Compound; Space group; Theory; Resistivity at 300 K [μΩ cm]
AgTeF6; No. 225; PBEsol; 160.3